Simulation summary

r2SCAN molecular dynamics gives the recoil ejection of Zn from the surface of hydroxylated wurtzite ZnO(0001), with 5.6 bridging OH per nm² (kick along the outward normal to the Zn atom, which has 4 Zn-O bonds to the surface and lies 2.37 Å below the highest atom, 1.08 nm² cell at 0 K, one trajectory after a recoil of 12.24 eV, the departing fragment being the kicked atoms with any ligands that hung on them, less any that have broken away) a fragment magnetic moment from atomic-sphere integration, t = 91.23 fs of 0.33 Bohr magnetons, a fragment magnetic moment from atomic-sphere integration, t = 109.23 fs of 0.29 Bohr magnetons and a fragment magnetic moment from atomic-sphere integration, t = 127.23 fs of 0.26 Bohr magnetons.
r2SCAN molecular dynamics gives the recoil ejection of MoCl from the surface of monolayer of MoS2, then modified (S replaced by Cl: 8.6 per nm²) (kick along the outward normal to the group MoCl as a whole with ligands that it shared with its neighbours, which has 3 Mo-S, 2 Mo-Cl and 2 Cl-Mo bonds to the surface and whose Mo lies 1.97 Å below the highest atom, 1.40 nm² cell at 0 K, one trajectory after a recoil of 12.84 eV, the departing fragment being the kicked atoms with any ligands that hung on them, less any that have broken away) a fragment magnetic moment from atomic-sphere integration, t = 147.56 fs of 2.94 Bohr magnetons, a fragment magnetic moment from atomic-sphere integration, t = 177.28 fs of 3.42 Bohr magnetons, a fragment magnetic moment from atomic-sphere integration, t = 219.75 fs of 3.55 Bohr magnetons, a fragment magnetic moment from atomic-sphere integration, t = 270.71 fs of 3.33 Bohr magnetons, a fragment magnetic moment from atomic-sphere integration, t = 314.7 fs of 3.61 Bohr magnetons and a fragment magnetic moment from atomic-sphere integration, t = 369.91 fs of 3.26 Bohr magnetons.
r2SCAN molecular dynamics gives the recoil ejection of Hf from the surface of hydroxylated monoclinic HfO2(001), with 7.6 bridging OH per nm², then modified (OH replaced by F: 5.7 per nm²) (kick along the outward normal to the Hf atom, which has 4 Hf-O and 2 Hf-F bonds to the surface and lies 1.16 Å below the highest atom, 1.06 nm² cell at 0 K, one trajectory after a recoil of 21.52 eV, the departing fragment being the kicked atoms with any ligands that hung on them, less any that have broken away) (remark: may be off, as the trajectory didn't conserve energy well) a fragment magnetic moment from atomic-sphere integration, t = 11.8 fs of 0.00 Bohr magnetons, a fragment magnetic moment from atomic-sphere integration, t = 22.3 fs of 0.00 Bohr magnetons, a fragment magnetic moment from atomic-sphere integration, t = 35.8 fs of 0.00 Bohr magnetons, a fragment magnetic moment from atomic-sphere integration, t = 49.3 fs of 0.00 Bohr magnetons, a fragment magnetic moment from atomic-sphere integration, t = 65.8 fs of 0.00 Bohr magnetons and a fragment magnetic moment from atomic-sphere integration, t = 85.3 fs of 0.00 Bohr magnetons.